First-principles data

According to r2SCAN+rVV10 with HSE06 band edges, Mg on Er's site in Er2MgSe4 (Fd-3m) (remark: further charges may be stable) has a full width at half maximum of the emission band at 300 K for electron capture at charge 0 of 0.41 eV. At the r2SCAN+rVV10 with HSE06 band edges level, S_Cd in Cd3 S1 Se2 (#9) (site 4a at 0.02 0.42 0.01) shows a full width at half maximum of the emission band at 300 K for electron capture at charge +1 of 0.40 eV. According to r2SCAN with HSE06 band edges, Va_O in Hf3 Lu4 O12 (#2) (site 2i at 0.17 0.43 0.57) (remark: further charges may be stable) has a full width at half maximum of the emission band at 300 K for hole capture at charge +1 of 0.69 eV. According to r2SCAN with HSE06 band edges, Va_O in Al11 N1 O15 (#1) (site 1a at 0.5 1.0 0.25) (remark: further charges may be stable) has a full width at half maximum of the emission band at 300 K for hole capture at charge 0 of 0.83 eV. At the r2SCAN with HSE06 band edges level, Va_O in O12 Sc6 W1 (#148) (site 18f at 0.02 0.22 0.39) (remark: further charges may be stable) shows a full width at half maximum of the emission band at 300 K for hole capture at charge +1 of 0.65 eV. At the r2SCAN with HSE06 band edges level, Va_Si in As4 Be1 Si2 Zn1 (#82) (site 2b at 0 0 0.5) (remark: further charges may be stable) shows a full width at half maximum of the emission band at 300 K for hole capture at charge -2 of 0.22 eV. According to r2SCAN with HSE06 band edges, As vacancy in Be2Ge2As3P (C2) (site 2a at 0 0.77 0) has a full width at half maximum of the emission band at 300 K for hole capture at charge -1 of 0.21 eV. According to r2SCAN+rVV10 with HSE06 band edges, O_I in I5 Rb3 Tl2 (#12) (site 2c at 0 0 0.5) has a full width at half maximum of the emission band at 300 K for electron capture at charge 0 of 0.42 eV. According to r2SCAN with HSE06 band edges, Li_Be in Be1 C1 N2 (#122) (remark: further charges may be stable) has a full width at half maximum of the emission band at 300 K for electron capture at charge 0 of 0.67 eV. According to r2SCAN+rVV10 with HSE06 band edges, F_Te in zinc-blende magnesium telluride has a full width at half maximum of the emission band at 300 K for hole capture at charge 0 of 0.56 eV. According to r2SCAN with HSE06 band edges, Ti_Nb in Ba2AlNbO6 (barium aluminum niobate) (#225) has a full width at half maximum of the emission band at 300 K for electron capture at charge 0 of 0.60 eV. At the r2SCAN+rVV10 with HSE06 band edges level, Cl_O in shcherbinaite (vanadia) (site 4e at 0.25 0.1 0.49) (remark: further charges may be stable) shows a full width at half maximum of the emission band at 300 K for hole capture at charge 0 of 0.51 eV. At the r2SCAN with HSE06 band edges level, Co on Li's site in Li3NbO4 (I-43m) (remark: further charges may be stable) shows a full width at half maximum of the emission band at 300 K for hole capture at charge 0 of 0.65 eV. According to r2SCAN+rVV10 with HSE06 band edges, Te vacancy in BaTe (P63/mmc) (remark: further charges may be stable) has a full width at half maximum of the emission band at 300 K for electron capture at charge +2 of 0.33 eV. According to r2SCAN+rVV10 with HSE06 band edges, In on Sn's site in SnB2O3F2 (P31m) has a full width at half maximum of the emission band at 300 K for electron capture at charge 0 of 0.75 eV. According to r2SCAN with HSE06 band edges, Cr_Zn in LiNbO3-type zinc metagermanate (remark: further charges may be stable) has a full width at half maximum of the emission band at 300 K for electron capture at charge +2 of 0.66 eV. According to r2SCAN+rVV10 with HSE06 band edges, Mn_Mg in Mg2 S1 Te1 (#156) (site 1b at 1/3 2/3 0.44) has a full width at half maximum of the emission band at 300 K for electron capture at charge +1 of 0.28 eV. At the r2SCAN with HSE06 band edges level, N on O's site in Ba3ZnNb2O9 (P-3m1) (site 6i at 0.17 0.83 0.68) (remark: further charges may be stable) shows a full width at half maximum of the emission band at 300 K for electron capture at charge 0 of 0.72 eV. According to r2SCAN+rVV10 with HSE06 band edges, Li on Mg's site in Mg2CdTe3 (Cc) (site 4a at 0.0 0.25 0.5) (remark: further charges may be stable) has a full width at half maximum of the emission band at 300 K for electron capture at charge 0 of 0.37 eV. According to r2SCAN with HSE06 band edges, Mg_Er in Bi2 Cl1 Er1 O4 (#123) has a full width at half maximum of the emission band at 300 K for electron capture at charge 0 of 0.56 eV. At the r2SCAN+rVV10 with HSE06 band edges level, Ni_Ga in Ga2 Ge1 Te1 (#122) shows a full width at half maximum of the emission band at 300 K for hole capture at charge -2 of 0.19 eV. At the r2SCAN with HSE06 band edges level, Ti_Ta in wolframite-type gallium tantalate (remark: further charges may be stable) shows a full width at half maximum of the emission band at 300 K for electron capture at charge 0 of 0.70 eV. According to r2SCAN with HSE06 band edges, Mn on Zn's site in Zn2GaPN4 (I-4) (site 2a at 0 0 0) has a full width at half maximum of the emission band at 300 K for electron capture at charge +1 of 0.52 eV. According to r2SCAN with HSE06 band edges, Va_La in double perovskite La2ZnPtO6 (remark: further charges may be stable) has a full width at half maximum of the emission band at 300 K for electron capture at charge -2 of 0.53 eV.